Calculated properties

Calculations on Ca on Hf's site in monoclinic HfO2 (P21/c) (net spin 0 μB at charge 0 and 1 μB at charge -1, in a metastable form at charge -1) with HISS (remark: one charge is never the lowest (negative U); such values missed their lab check) yield a reorganisation energy λ for q = -1, starting at the q = 0 equilibrium geometry of 4.53 eV.
With DD-r²SCAN, we obtain for Ru on Al's site in alpha-Al2O3 (R-3c) (net spin 1 μB at charge -2 and 2 μB at charge -3, in a metastable form at charge -2) (remark: one charge is never the lowest (negative U); such values missed their lab check) a reorganisation energy λ for q = -2, starting at the q = -3 equilibrium geometry of 1.76 eV, a HR factor, q = -2, starting at the q = -3 geometry of 47, a 1D effective phonon energy ħΩ, charge -2, -2/-3 CCD of 32 meV, a reorganisation energy λ for q = -3, starting at the q = -2 equilibrium geometry of 1.98 eV, a HR factor, q = -3, starting at the q = -2 geometry of 55 and a 1D effective phonon energy ħΩ, charge -3, -2/-3 CCD of 31 meV.
With HISS, we obtain for interstitial Fe in alpha-quartz SiO2 (P3221) (net spin 3 μB at charge -1 and 2 μB at charge -2, in a metastable form at charge -1) (remark: such values missed their lab check) a reorganisation energy λ for q = -1, starting at the q = -2 equilibrium geometry of 1.40 eV, a HR factor, q = -1, starting at the q = -2 geometry of 53, a 1D effective phonon energy ħΩ, charge -1, -1/-2 CCD of 21 meV, a reorganisation energy λ for q = -2, starting at the q = -1 equilibrium geometry of 1.54 eV, a HR factor, q = -2, starting at the q = -1 geometry of 63 and a 1D effective phonon energy ħΩ, charge -2, -1/-2 CCD of 20 meV.
Calculations on the N_i defect in Si (net spin 0 μB at charge +1 and 1 μB at charge 0) with HSE06 (remark: such values missed their lab check) yield a reorganisation energy λ for q = +1, starting at the q = 0 equilibrium geometry of 0.17 eV, a HR factor, q = +1, starting at the q = 0 geometry of 8.5, a 1D effective phonon energy ħΩ, charge +1, +1/0 CCD of 20 meV, a reorganisation energy λ for q = 0, starting at the q = +1 equilibrium geometry of 0.10 eV, a HR factor, q = 0, starting at the q = +1 geometry of 4.4 and a 1D effective phonon energy ħΩ, charge 0, +1/0 CCD of 22 meV.
With DD-r²SCAN, we obtain for the Au_Si defect in 4H-SiC (P63mc) (on the hexagonal site of Si, net spin 2 μB at charge -1 and 1 μB at charge -2) (remark: such values missed their lab check) a reorganisation energy λ for q = -1, starting at the q = -2 equilibrium geometry of 0.27 eV, a HR factor, q = -1, starting at the q = -2 geometry of 6.4, a 1D effective phonon energy ħΩ, charge -1, -1/-2 CCD of 33 meV, a reorganisation energy λ for q = -2, starting at the q = -1 equilibrium geometry of 0.27 eV, a HR factor, q = -2, starting at the q = -1 geometry of 6.2 and a 1D effective phonon energy ħΩ, charge -2, -1/-2 CCD of 34 meV.
With DD-r²SCAN, we obtain for the Pt_Si defect in beta-Si3N4 (P63/m) (net spin 0 μB at charge 0 and 1 μB at charge -1) (remark: a lower electronic state was found; such values missed their lab check) a reorganisation energy λ for q = 0, starting at the q = -1 equilibrium geometry of 0.82 eV, a HR factor, q = 0, starting at the q = -1 geometry of 27, a 1D effective phonon energy ħΩ, charge 0, 0/-1 CCD of 25 meV, a reorganisation energy λ for q = -1, starting at the q = 0 equilibrium geometry of 0.84 eV, a HR factor, q = -1, starting at the q = 0 geometry of 25 and a 1D effective phonon energy ħΩ, charge -1, 0/-1 CCD of 27 meV.
With HISS, we obtain for Ag on Ga's site in wurtzite GaN (P63mc) (net spin 1 μB at charge -1 and 0 μB at charge -2, in a metastable form at charge -1) (remark: such values missed their lab check) a reorganisation energy λ for q = -1, starting at the q = -2 equilibrium geometry of 0.50 eV, a HR factor, q = -1, starting at the q = -2 geometry of 8.9, a 1D effective phonon energy ħΩ, charge -1, -1/-2 CCD of 48 meV, a reorganisation energy λ for q = -2, starting at the q = -1 equilibrium geometry of 0.52 eV, a HR factor, q = -2, starting at the q = -1 geometry of 9.2 and a 1D effective phonon energy ħΩ, charge -2, -1/-2 CCD of 49 meV.
Calculations on P on O's site in InGaZnO4 (P2/m) (with its cations ordered, on the O site with 2 Ga + 2 Zn neighbours at a mean 2.03 Å, net spin 0 μB at charge +1 and 1 μB at charge 0, in a metastable form at charge +1) with r²SCAN (remark: one charge is never the lowest (negative U); from an extrapolated curve; such values missed their lab check) yield a reorganisation energy λ for q = 0, starting at the q = +1 equilibrium geometry of 2.30 eV.